Crystal  Symmetry  Case  Functional  Remark  Mean electron effective mass [m_e]
rhombohedral CrBr₃  -  biaxially strained by -1.5% in the (0001) plane, cell otherwise fixed  vdW-DF-C09  doubtful  1.65
ThGeO₄  I4₁/a, No. 88  -  r2SCAN+D3(BJ)  -  0.68
MgZnSe2  Cm  +2.4% uniaxial strain along [001]  DFT (LDA)  -  0.13
FeAsI  Pmn21  -  DFT-PBEsol  doubtful: the gap is so narrow that the bands may be inverted  1.31